DFT results

| crystal | symmetry | case | method | remark | ¹¹⁹Sn isotropic hyperfine parameter [MHz] | anisotropic ¹¹⁹Sn hyperfine coupling constant b (A∥ = a + 2b) [MHz] |
|---|---|---|---|---|---|---|
| α-quartz silicon(IV) oxide | - | Sn-Zr pair (Sn_Si–Zr_Si), charge +1, spin 1/2, about C1 symmetry, nucleus: Sn with 4 O at 1.90 to 2.01 Å, part of the defect, 2.01 Å from the atom with the most spin | PBEsol on HSE06 geometries | the isotropic part lacks core polarization | 438 | 9.81 |
| rutile tin(IV) oxide | P4_2/mnm, no. 136 | Ga-N pair (Ga_Sn–N_O), charge -1, spin 1/2, about C2v symmetry, nucleus: Sn with 5 O at 2.07 to 2.09 Å and 1 N at 2.11 Å, 2.11 Å from the atom with the most spin, mean of 2 alike | DD-PBE0 on HSE06 geometries | the isotropic part lacks core polarization | 432 | 11.0 |
| beta-gallium sesquioxide | C2/m, no. 12 | Ca-Sn pair (Ca_Ga–Sn_Ga), charge +1, spin 1/2, on the Ga site with 6 O at a mean 2.00 Å and the Ga site with 6 O at a mean 2.00 Å, about C1 symmetry, nucleus: Sn with 6 O at 2.02 to 2.10 Å, part of the defect, 5.03 Å from the atom with the most spin | r2SCAN on HSE06 geometries | the isotropic part lacks core polarization | 5.00 | -0.25 |
| m-hafnium(IV) oxide | - | Sn-Ti pair (Sn_Hf–Ti_Hf), charge +1, spin 1/2, about C1 symmetry, nucleus: Sn with 7 O at 2.03 to 2.37 Å, part of the defect, 2.27 Å from the atom with the most spin | DD-PBE0 on HSE06 geometries | the isotropic part lacks core polarization | 72.5 | 3.39 |